[r2SCAN+rVV10] WTiMo₂Te₈ (Pmm2), 1 GPa: maximum first-shell bond length around tungsten = 2.724 Å, ΔV/V = -2.838 %